Simulation summary

We ran r²SCAN on HfNbP (Pnma) and found that its average QTAIM charge of Hf is 1.35 e, its average QTAIM charge of Nb is 0.44 e and its average QTAIM charge of P is -1.79 e.
When CaAg4Zn2 (I4/mmm, tetragonal) is calculated with r²SCAN, the average QTAIM charge of Ca is 1.41 e, the average QTAIM charge of Ag is -0.44 e and the average QTAIM charge of Zn is 0.16 e.
When EuSi(PO4)2 (C2/m, monoclinic) is calculated with r²SCAN, the average QTAIM charge of Eu is 1.70 e, the average QTAIM charge of Si is 3.38 e, the average QTAIM charge of P is 3.91 e and the average QTAIM charge of O is -1.61 e.
When Ba2SnBiSb (Pmmn, orthorhombic) is calculated with r2SCAN+rVV10, the average QTAIM charge of Ba is 1.24 e, the average QTAIM charge of Sn is -0.79 e, the average QTAIM charge of Bi is -0.52 e and the average QTAIM charge of Sb is -1.17 e.
When pyrochlore In2Ge2O7 is calculated with r²SCAN, the average QTAIM charge of In is 2.02 e, the average QTAIM charge of Ge is 2.57 e and the average QTAIM charge of O is -1.31 e.
When BaSr2Au2 (P4/mbm) is calculated with r²SCAN, the average QTAIM charge of Ba is 0.60 e, the average QTAIM charge of Sr is 1.27 e and the average QTAIM charge of Au is -1.57 e.
We ran r²SCAN on Sm-type Dy and found that its average QTAIM charge of Dy is 0.00 e.
When HfTiRu2 (Fm-3m) is calculated with r²SCAN, the average QTAIM charge of Hf is 1.56 e, the average QTAIM charge of Ti is 1.45 e and the average QTAIM charge of Ru is -1.51 e.
We ran r²SCAN on ZnGa2Al2 (Ibam, orthorhombic) and found that its average QTAIM charge of Zn is -0.21 e, its average QTAIM charge of Ga is -0.69 e and its average QTAIM charge of Al is 0.79 e.
We ran r²SCAN on Au2ZnGa8 (C2/m, monoclinic) and found that its average QTAIM charge of Au is -0.75 e, its average QTAIM charge of Zn is 0.34 e and its average QTAIM charge of Ga is 0.15 e.
When Nb12PdIn3 (Pmmm, orthorhombic) is calculated with r²SCAN, the average QTAIM charge of Nb is 0.33 e, the average QTAIM charge of Pd is -1.49 e and the average QTAIM charge of In is -0.80 e.
We ran r²SCAN on Sc2MgHf2 (R-3m, rhombohedral) and found that its average QTAIM charge of Sc is 0.80 e, its average QTAIM charge of Mg is -0.55 e and its average QTAIM charge of Hf is -0.52 e.